DFT results

| formula | case | method | remark | Zn 2p3/2 binding energy (referenced to the vacuum level of the adsorbate-free surface, calibrated to one measured line) [eV] |
|---|---|---|---|---|
| adsorbate-free wurtzite-type ZnO(101̄0) | surface Zn atom (bonded to 3 O, and to F of the adsorbate; level with the adsorbate-free surface's top heavy atom; Zn-O 1.93 to 2.08 Å, Zn-adsorbate F 1.94 Å) beside reacted HF (split into F (on Zn) and H (on O)), adsorbed at a surface density of 0.75 × 10¹⁴ per cm² | HSE06 ΔSCF on r2SCAN+rVV10 geometries | its lab check passed, but had no case like this; its calibration, in a metal, may not carry over; other products may be lower | 1027.01 |